Relaxed structures from a DFT study of atomic Br adsorbed on Si-terminated Mo3Si(110) precovered with 11.8 Si per nm²

They can include metastable forms and reference structures, such as a clean host or a free molecule. Learned potentials proposed many of the starting structures, and made any amorphous part.

A slab (Mo48Si40), relaxed in rev-vdW-DF2 with the first 32 atoms held:
88
Lattice="11.9807 0 0 -3.9936 11.2955 0 0 0 22.5" pbc="T T F"
Si 5.99 0 6
Si 9.984 1.412 6
Si 1.997 2.824 6
Si 5.99 4.236 6
Si -1.997 5.648 6
Si 1.997 7.06 6
Si 5.99 8.472 6
Si -1.997 9.884 6
Mo 0.499 0.706 6.865
Mo 3.494 0.706 6.865
Mo -0.499 3.53 6.865
Mo 8.486 3.53 6.865
Mo 4.493 6.354 6.865
Mo 7.488 6.354 6.865
Mo 0.499 9.178 6.865
Mo 3.494 9.178 6.865
Mo 7.987 0.706 7.729
Mo 5.99 2.118 7.729
Mo 3.994 3.53 7.729
Mo 1.997 4.942 7.729
Mo 0 6.354 7.729
Mo -1.997 7.766 7.729
Mo 7.987 9.178 7.729
Mo 5.99 10.589 7.729
Mo 1.498 2.118 8.594
Mo 10.483 2.118 8.594
Mo 6.489 4.942 8.594
Mo 9.485 4.942 8.594
Mo 2.496 7.766 8.594
Mo 5.491 7.766 8.594
Mo -1.498 10.589 8.594
Mo 1.498 10.589 8.594
Si 3.985 1.401 9.448
Si 7.971 2.815 9.437
Si -0.007 4.221 9.429
Si 7.978 7.049 9.448
Si -0.016 8.463 9.437
Si 3.987 9.869 9.429
Si 0.007 0.019 9.463
Si 4.001 5.667 9.463
Mo 9.45 0.663 10.294
Mo 6.524 0.76 10.346
Mo 5.442 3.468 10.313
Mo 2.553 3.575 10.301
Mo 1.463 6.311 10.293
Mo -1.464 6.408 10.346
Mo -2.546 9.116 10.313
Mo 6.547 9.223 10.301
Mo 9.953 3.529 11.123
Mo 7.96 4.924 11.093
Mo 1.966 9.177 11.123
Mo -0.027 10.571 11.092
Mo 1.973 0.682 11.16
Mo 0.011 2.146 11.21
Mo 5.966 6.33 11.16
Mo 4.005 7.793 11.21
Mo 0.395 4.864 12.062
Mo 4.388 10.511 12.062
Mo 4.527 1.928 12.21
Mo 7.604 2.273 12.197
Mo 3.47 5.023 12.215
Mo 8.521 7.575 12.21
Mo -0.383 7.92 12.197
Mo 7.464 10.671 12.214
Si 9.94 1.317 12.72
Si 2.162 2.869 12.696
Si 5.838 4.138 12.716
Si -1.947 5.596 12.74
Si 1.953 6.965 12.72
Si 6.156 8.517 12.696
Si -2.15 9.786 12.716
Si 2.046 11.243 12.74
Si 3.073 0.544 13.665
Si 0.738 0.916 13.702
Si 9.391 3.488 13.745
Si 7.066 6.192 13.665
Si 4.732 6.564 13.702
Si 1.403 9.136 13.745
Si -0.125 3.125 13.855
Si 3.867 8.772 13.854
Si 7.95 0.608 14.25
Si -0.036 6.256 14.25
Si 5.921 1.933 14.383
Si 1.885 4.678 14.419
Si -2.066 7.58 14.383
Si 5.878 10.326 14.419
Si 7.254 3.924 14.686
Si -0.733 9.572 14.686

A slab (Mo48Si40), relaxed in rev-vdW-DF2 with the first 32 atoms held:
88
Lattice="11.9807 0 0 -3.9936 11.2955 0 0 0 22.5" pbc="T T F"
Si 5.99 0 6
Si 9.984 1.412 6
Si 1.997 2.824 6
Si 5.99 4.236 6
Si -1.997 5.648 6
Si 1.997 7.06 6
Si 5.99 8.472 6
Si -1.997 9.884 6
Mo 0.499 0.706 6.865
Mo 3.494 0.706 6.865
Mo -0.499 3.53 6.865
Mo 8.486 3.53 6.865
Mo 4.493 6.354 6.865
Mo 7.488 6.354 6.865
Mo 0.499 9.178 6.865
Mo 3.494 9.178 6.865
Mo 7.987 0.706 7.729
Mo 5.99 2.118 7.729
Mo 3.994 3.53 7.729
Mo 1.997 4.942 7.729
Mo 0 6.354 7.729
Mo -1.997 7.766 7.729
Mo 7.987 9.178 7.729
Mo 5.99 10.589 7.729
Mo 1.498 2.118 8.594
Mo 10.483 2.118 8.594
Mo 6.489 4.942 8.594
Mo 9.485 4.942 8.594
Mo 2.496 7.766 8.594
Mo 5.491 7.766 8.594
Mo -1.498 10.589 8.594
Mo 1.498 10.589 8.594
Si 7.988 2.821 9.445
Si 0.011 4.226 9.418
Si -0.01 8.48 9.417
Si 3.994 9.887 9.446
Si 0 0.025 9.459
Si 3.994 1.387 9.46
Si 4.008 5.657 9.457
Si 7.972 7.051 9.457
Mo 9.431 0.648 10.336
Mo 6.543 0.764 10.335
Mo 5.458 3.479 10.307
Mo 2.563 3.58 10.304
Mo 1.478 6.316 10.308
Mo -1.478 6.391 10.308
Mo -2.564 9.128 10.304
Mo 6.523 9.229 10.307
Mo 1.997 0.706 11.137
Mo 9.959 3.557 11.117
Mo 7.963 4.933 11.127
Mo 4.017 7.774 11.128
Mo 2.021 9.15 11.116
Mo 0.011 2.156 11.184
Mo 5.991 6.354 11.183
Mo -0.012 10.55 11.186
Mo 0.394 4.841 12.041
Mo -0.394 7.865 12.041
Mo 4.507 1.997 12.193
Mo 7.606 2.252 12.229
Mo 3.458 5.076 12.205
Mo 8.523 7.631 12.204
Mo 4.374 10.455 12.23
Mo 7.474 10.71 12.193
Si 6.016 0.025 12.684
Si 9.957 1.386 12.685
Si 2.159 2.89 12.695
Si 5.835 4.156 12.726
Si 6.145 8.551 12.726
Si -2.159 9.817 12.696
Si -1.93 5.679 12.777
Si 1.929 7.028 12.777
Si 3.169 0.512 13.682
Si 0.826 0.901 13.681
Si 9.392 3.577 13.721
Si 7.155 6.157 13.663
Si 4.826 6.55 13.663
Si 2.592 9.13 13.721
Si -0.138 3.099 13.839
Si 0.142 9.609 13.837
Si 0 6.353 14.192
Si 7.988 0.706 14.328
Si 5.878 1.934 14.411
Si 1.859 4.712 14.387
Si -1.856 7.997 14.389
Si 6.104 10.773 14.411
Si 7.254 3.902 14.688
Si 4.728 8.804 14.691

A slab (BrMo48Si40), relaxed in rev-vdW-DF2 with the first 32 atoms held:
89
Lattice="11.9807 0 0 -3.9936 11.2955 0 0 0 25" pbc="T T F"
Si 5.99 0 6
Si 9.984 1.412 6
Si 1.997 2.824 6
Si 5.99 4.236 6
Si -1.997 5.648 6
Si 1.997 7.06 6
Si 5.99 8.472 6
Si -1.997 9.884 6
Mo 0.499 0.706 6.865
Mo 3.494 0.706 6.865
Mo -0.499 3.53 6.865
Mo 8.486 3.53 6.865
Mo 4.493 6.354 6.865
Mo 7.488 6.354 6.865
Mo 0.499 9.178 6.865
Mo 3.494 9.178 6.865
Mo 7.987 0.706 7.729
Mo 5.99 2.118 7.729
Mo 3.994 3.53 7.729
Mo 1.997 4.942 7.729
Mo 0 6.354 7.729
Mo -1.997 7.766 7.729
Mo 7.987 9.178 7.729
Mo 5.99 10.589 7.729
Mo 1.498 2.118 8.594
Mo 10.483 2.118 8.594
Mo 6.489 4.942 8.594
Mo 9.485 4.942 8.594
Mo 2.496 7.766 8.594
Mo 5.491 7.766 8.594
Mo -1.498 10.589 8.594
Mo 1.498 10.589 8.594
Si 7.98 2.825 9.445
Si 0.005 4.224 9.427
Si -0.01 8.479 9.428
Si 3.995 9.876 9.428
Si 0.008 0.009 9.457
Si 3.988 1.394 9.462
Si 4.006 5.66 9.456
Si 7.975 7.05 9.453
Mo 9.442 0.675 10.304
Mo 6.521 0.761 10.332
Mo 5.457 3.478 10.316
Mo 2.546 3.566 10.307
Mo 1.461 6.315 10.293
Mo -1.478 6.396 10.314
Mo -2.544 9.114 10.306
Mo 6.536 9.207 10.316
Mo 9.981 3.53 11.126
Mo 7.982 4.928 11.127
Mo 2.007 9.16 11.108
Mo 1.997 0.696 11.165
Mo 0.014 2.122 11.166
Mo 6.003 6.352 11.176
Mo 4.017 7.765 11.168
Mo -0.005 10.555 11.161
Mo 0.395 4.847 12.068
Mo 3.5 5.061 12.121
Mo -0.403 7.888 12.109
Mo 4.385 10.48 12.086
Mo 7.499 10.706 12.124
Mo 4.495 1.988 12.188
Mo 7.573 2.252 12.205
Mo 8.499 7.642 12.232
Si 9.899 1.318 12.747
Si 5.826 4.18 12.747
Si -1.951 5.664 12.745
Si 1.912 6.975 12.739
Si -2.123 9.813 12.724
Si 2.037 11.285 12.722
Si 2.126 2.958 12.759
Si 6.116 8.604 12.784
Si 0.676 1.021 13.65
Si 3.024 0.675 13.654
Si -0.467 3.133 13.673
Si 9.155 3.641 13.658
Si 7.018 6.293 13.687
Si 4.665 6.699 13.652
Si 3.357 8.803 13.666
Si 0.967 9.34 13.673
Si -0.014 6.274 14.23
Si 7.96 0.54 14.267
Si -1.932 7.797 14.33
Si 5.924 1.91 14.38
Si 2.074 4.931 14.359
Si 6.1 10.551 14.372
Si 7.107 4.004 14.785
Si -0.962 9.911 14.965
Br -1.264 10.602 17.104

A slab (BrMo48Si40), relaxed in rev-vdW-DF2 with the first 32 atoms held:
89
Lattice="11.9807 0 0 -3.9936 11.2955 0 0 0 25" pbc="T T F"
Si 5.99 0 6
Si 9.984 1.412 6
Si 1.997 2.824 6
Si 5.99 4.236 6
Si -1.997 5.648 6
Si 1.997 7.06 6
Si 5.99 8.472 6
Si -1.997 9.884 6
Mo 0.499 0.706 6.865
Mo 3.494 0.706 6.865
Mo -0.499 3.53 6.865
Mo 8.486 3.53 6.865
Mo 4.493 6.354 6.865
Mo 7.488 6.354 6.865
Mo 0.499 9.178 6.865
Mo 3.494 9.178 6.865
Mo 7.987 0.706 7.729
Mo 5.99 2.118 7.729
Mo 3.994 3.53 7.729
Mo 1.997 4.942 7.729
Mo 0 6.354 7.729
Mo -1.997 7.766 7.729
Mo 7.987 9.178 7.729
Mo 5.99 10.589 7.729
Mo 1.498 2.118 8.594
Mo 10.483 2.118 8.594
Mo 6.489 4.942 8.594
Mo 9.485 4.942 8.594
Mo 2.496 7.766 8.594
Mo 5.491 7.766 8.594
Mo -1.498 10.589 8.594
Mo 1.498 10.589 8.594
Si 0.008 0.003 9.447
Si 3.983 1.402 9.45
Si 7.974 2.828 9.44
Si 0.001 4.222 9.433
Si -0.009 8.467 9.441
Si 3.997 9.871 9.422
Si 4.002 5.661 9.458
Si 7.978 7.043 9.46
Mo 9.443 0.67 10.294
Mo 6.519 0.766 10.328
Mo 5.436 3.487 10.32
Mo 2.545 3.573 10.31
Mo 1.464 6.307 10.298
Mo -1.454 6.403 10.339
Mo -2.532 9.112 10.313
Mo 6.539 9.207 10.31
Mo 9.975 3.519 11.125
Mo 7.976 4.92 11.13
Mo 1.994 9.188 11.104
Mo -0.012 10.569 11.122
Mo 1.989 0.684 11.151
Mo -0.001 2.107 11.15
Mo 5.981 6.33 11.177
Mo 4.009 7.768 11.177
Mo 0.405 4.82 12.106
Mo 4.392 10.489 12.069
Mo 7.488 10.693 12.134
Mo 4.497 1.963 12.186
Mo 7.569 2.253 12.189
Mo 3.464 5.057 12.245
Mo 8.504 7.605 12.201
Mo -0.394 7.898 12.217
Si 9.896 1.306 12.744
Si 2.108 2.884 12.696
Si -1.937 5.635 12.739
Si 1.938 7.045 12.678
Si -2.16 9.81 12.734
Si 2.055 11.294 12.72
Si 5.818 4.149 12.757
Si 6.132 8.572 12.752
Si 3.04 0.615 13.657
Si 0.697 0.998 13.658
Si -0.51 3.088 13.665
Si 9.127 3.634 13.657
Si 7.046 6.24 13.665
Si 4.719 6.662 13.701
Si 3.564 8.781 13.701
Si 1.189 9.299 13.664
Si 1.983 5.024 14.248
Si 7.975 0.58 14.261
Si -0.014 6.311 14.265
Si 5.902 1.909 14.379
Si -2.092 7.568 14.405
Si 6.061 10.496 14.369
Si 7.098 4 14.812
Si -0.872 9.66 14.772
Br 2.142 3.868 16.207

A slab (BrMo48Si40), relaxed in rev-vdW-DF2 with the first 32 atoms held:
89
Lattice="11.9807 0 0 -3.9936 11.2955 0 0 0 25" pbc="T T F"
Si 5.99 0 6
Si 9.984 1.412 6
Si 1.997 2.824 6
Si 5.99 4.236 6
Si -1.997 5.648 6
Si 1.997 7.06 6
Si 5.99 8.472 6
Si -1.997 9.884 6
Mo 0.499 0.706 6.865
Mo 3.494 0.706 6.865
Mo -0.499 3.53 6.865
Mo 8.486 3.53 6.865
Mo 4.493 6.354 6.865
Mo 7.488 6.354 6.865
Mo 0.499 9.178 6.865
Mo 3.494 9.178 6.865
Mo 7.987 0.706 7.729
Mo 5.99 2.118 7.729
Mo 3.994 3.53 7.729
Mo 1.997 4.942 7.729
Mo 0 6.354 7.729
Mo -1.997 7.766 7.729
Mo 7.987 9.178 7.729
Mo 5.99 10.589 7.729
Mo 1.498 2.118 8.594
Mo 10.483 2.118 8.594
Mo 6.489 4.942 8.594
Mo 9.485 4.942 8.594
Mo 2.496 7.766 8.594
Mo 5.491 7.766 8.594
Mo -1.498 10.589 8.594
Mo 1.498 10.589 8.594
Si 3.984 1.406 9.446
Si 7.97 2.816 9.441
Si -0.005 4.221 9.431
Si -0.016 8.46 9.424
Si 3.985 9.87 9.431
Si 0.008 0.023 9.466
Si 4.004 5.665 9.466
Si 7.976 7.051 9.452
Mo 9.451 0.662 10.295
Mo 5.437 3.463 10.317
Mo 2.554 3.574 10.305
Mo 1.47 6.296 10.285
Mo -1.482 6.409 10.344
Mo -2.556 9.114 10.301
Mo 6.553 9.218 10.301
Mo 6.524 0.764 10.351
Mo 9.952 3.535 11.125
Mo 7.961 4.927 11.098
Mo 1.962 9.175 11.125
Mo -0.022 10.581 11.073
Mo 1.975 0.689 11.164
Mo 0.013 2.157 11.213
Mo 5.969 6.331 11.166
Mo 4.009 7.796 11.217
Mo 0.389 4.883 12.072
Mo -0.364 7.934 12.098
Mo 4.386 10.507 12.06
Mo 4.535 1.912 12.227
Mo 7.611 2.268 12.207
Mo 3.469 5.019 12.227
Mo 7.46 10.682 12.222
Mo 8.525 7.565 12.273
Si 9.943 1.323 12.713
Si 2.169 2.867 12.703
Si 5.842 4.131 12.709
Si 1.961 6.969 12.705
Si 6.163 8.523 12.696
Si -2.142 9.783 12.668
Si 2.036 11.214 12.749
Si -1.941 5.612 12.761
Si 3.077 0.516 13.691
Si 0.751 0.915 13.707
Si 7.057 6.187 13.693
Si 4.733 6.548 13.715
Si 9.424 3.487 13.758
Si 1.436 9.075 13.795
Si -0.088 3.135 13.882
Si 3.94 8.777 13.905
Si 7.937 0.59 14.244
Si -0.056 6.342 14.23
Si 5.936 1.942 14.392
Si 1.84 4.71 14.428
Si 5.887 10.35 14.426
Si -2.213 7.533 14.508
Si -0.763 9.446 14.582
Si 7.277 3.923 14.672
Br 8.781 7.036 16.55

A slab (Mo48Si40), relaxed in rev-vdW-DF2 with the first 32 atoms held:
88
Lattice="11.9807 0 0 -3.9936 11.2955 0 0 0 25" pbc="T T F"
Si 5.99 0 6
Si 9.984 1.412 6
Si 1.997 2.824 6
Si 5.99 4.236 6
Si -1.997 5.648 6
Si 1.997 7.06 6
Si 5.99 8.472 6
Si -1.997 9.884 6
Mo 0.499 0.706 6.865
Mo 3.494 0.706 6.865
Mo -0.499 3.53 6.865
Mo 8.486 3.53 6.865
Mo 4.493 6.354 6.865
Mo 7.488 6.354 6.865
Mo 0.499 9.178 6.865
Mo 3.494 9.178 6.865
Mo 7.987 0.706 7.729
Mo 5.99 2.118 7.729
Mo 3.994 3.53 7.729
Mo 1.997 4.942 7.729
Mo 0 6.354 7.729
Mo -1.997 7.766 7.729
Mo 7.987 9.178 7.729
Mo 5.99 10.589 7.729
Mo 1.498 2.118 8.594
Mo 10.483 2.118 8.594
Mo 6.489 4.942 8.594
Mo 9.485 4.942 8.594
Mo 2.496 7.766 8.594
Mo 5.491 7.766 8.594
Mo -1.498 10.589 8.594
Mo 1.498 10.589 8.594
Si 7.977 2.824 9.44
Si 0 4.224 9.427
Si -0.01 8.472 9.44
Si 3.993 9.872 9.427
Si 0.008 0.012 9.457
Si 3.986 1.401 9.453
Si 4.002 5.659 9.457
Si 7.979 7.048 9.453
Mo 9.445 0.672 10.298
Mo 6.525 0.758 10.331
Mo 5.451 3.472 10.316
Mo 2.544 3.566 10.307
Mo 1.458 6.32 10.298
Mo -1.462 6.406 10.331
Mo -2.536 9.12 10.316
Mo 6.538 9.213 10.307
Mo 9.974 3.524 11.122
Mo 7.974 4.922 11.12
Mo 1.987 9.172 11.122
Mo -0.013 10.57 11.119
Mo 1.992 0.69 11.162
Mo 0.011 2.122 11.178
Mo 5.984 6.337 11.162
Mo 4.004 7.769 11.177
Mo 0.4 4.84 12.071
Mo 3.491 5.045 12.143
Mo 4.395 10.488 12.072
Mo 7.487 10.693 12.141
Mo 4.501 1.962 12.19
Mo 7.58 2.252 12.194
Mo 8.493 7.61 12.189
Mo -0.409 7.9 12.193
Si 9.91 1.313 12.745
Si 2.132 2.92 12.746
Si 5.825 4.155 12.738
Si -1.943 5.634 12.723
Si 1.922 6.961 12.745
Si 6.126 8.569 12.747
Si -2.161 9.802 12.739
Si 2.05 11.281 12.723
Si 3.045 0.6 13.659
Si 0.704 0.985 13.666
Si -0.425 3.113 13.698
Si 9.184 3.606 13.663
Si 7.037 6.25 13.659
Si 4.696 6.634 13.666
Si 3.564 8.76 13.696
Si 1.194 9.255 13.663
Si 7.97 0.564 14.257
Si -0.018 6.215 14.258
Si 5.923 1.908 14.38
Si 2.052 4.822 14.374
Si -2.068 7.558 14.378
Si 6.052 10.478 14.374
Si 7.132 3.993 14.77
Si -0.855 9.642 14.774
